1. β-gallium oxide in C2/m, Li-for-Ga substitution, tetrahedrally coordinated Ga site, charge state -2: HSE06 distance from Li to O (the 2 nearest O) 1.88 Å, stretching force constant between Li and O (the 2 nearest O) 2.9 eV/Å², distance from Li to O (the 3rd nearest O) 1.91 Å, stretching force constant between Li and O (the 3rd nearest O) 2.4 eV/Å², distance from Li to O (the 4th nearest O) 1.97 Å, stretching force constant between Li and O (the 4th nearest O) 1.3 eV/Å²